Computed values

With r²SCAN on r²SCAN+rVV10 geometries, we obtain for a surface Si atom (bonded to 4 O, and to N of the adsorbate; 1.0 Å below the adsorbate-free surface's top heavy atom) beside intact adsorbed Zr(NMe2)4 on dehydrated amorphous SiO2 with strained, exposed Si sites and 1.4 free OH/nm² (surface coverage 0.69 nm⁻²) (remark: one small patch, and a learned potential made the glass; the surface is metastable, as it has a lower form) an atoms-in-molecules (AIM) charge on Si in the ground state of 3.19 e and a Si Bader charge (core-hole state, incl. hole charge) of 3.25 e.